At the PBE level, a freestanding sheet of CrV3O4Br4 (remark: doubtful) shows a magnetic moment per atom of 0.75 μB/atom.
At the PBEsol level, HfTi3O8 (I-42m) shows a volume of 10.1 Å^3/atom.
At the r2SCAN level, the (110) surface of tetragonal LaVO4 (I41/amd) (10.5 Å film) shows an E_vac − E_CBM of 4.17 eV.
According to PBE, a neutral Si vacancy defect in α-cristobalite SiO2 (P4_12_12, no. 92) (24-site supercell) (remark: doubtful) has a largest atomic spin magnetic moment of 0.762 Bohr magnetons.
According to r2SCAN, orthorhombic Sn3CdO4 (Amm2, no. 38) has a calculated energy band gap of 0.00 eV.
At the BLYP level, an In-for-Zr substitution (8-fold site) in tetragonal Zr3GeO8 (I-42m, no. 121) (sublattice concentration 1/6) shows a largest atomic spin magnetic moment of 0.077 Bohr magnetons.
According to PBEsol, the (10-11) surface of TiO2 (P3121) (7.8 Å film) has a mean nearest-neighbour (NN) spacing of 1.808 Å, a slab thickness between the outermost nuclei of 5.213 Å and a minimum interatomic distance of 1.796 Å.
At the PBEsol level, hexagonal WHfN2 (P-6m2, no. 187) shows a formation enthalpy of -1.10 eV atom⁻¹.
At the r2SCAN level, monoclinic SnInAu (C2/m, no. 12) shows a formation enthalpy of -0.09 eV atom⁻¹.
At the HSE06 level, monoclinic ZrSiN2O (Cc, no. 9) shows a calculated direct band gap of 4.640 eV.
At the PBEsol level, NaLiAg2In4S8 (C2) shows a volume of 24.1 Å^3/atom.
According to PET-MAD-S 1.6 (machine-learned potential), an orthorhombic V2Ta3C5(001) slab (Immm, no. 71) (slab thickness = 23.0 Å) has a γ_surf of 3.66 J/m².